Compound	Theory	Remark	Result
free-standing 2H-WS2 ML with Zr at one W site and an H atom adsorbed beside it	r²SCAN+rVV10	the same atoms are lower as another defect; a lower bound, as the guest's own compounds aren't counted; not checked against measurements	formation energy of the uncharged defect under tungsten-rich conditions, with zirconium from hexagonal close-packed zirconium and hydrogen from H2 gas -0.34 eV; formation energy of the uncharged defect under sulfur-rich conditions, with zirconium from hexagonal close-packed zirconium and hydrogen from H2 gas -2.89 eV
S on Ga's site in free-standing monolayer GaS	r²SCAN+rVV10	not checked against measurements	formation energy when neutral (from α-S and solid Ga) 3.33 eV; E_f (q = 0, Ga-rich) 4.79 eV; E_f (q = 0, S-rich) 1.86 eV
adjacent top–bottom S vacancy pair in free-standing monolayer 1T-ZrS2	r²SCAN+rVV10	depends on the cell's size; the same atoms are lower as another defect; not checked against measurements	neutral formation energy referenced to α-S 7.11 eV; E_f (q = 0, Zr-rich) 1.91 eV; E_f (q = 0, S-rich) 7.11 eV
Ta_Mo–V_S complex in free-standing monolayer 2H-MoS2	rev-vdW-DF2	a lower bound, as the guest's own compounds aren't counted; not checked against measurements	formation energy in charge state 0, Mo-rich conditions, with Ta in equilibrium with bcc Ta 1.22 eV; formation energy in charge state 0, S-rich conditions, with Ta in equilibrium with bcc Ta -0.12 eV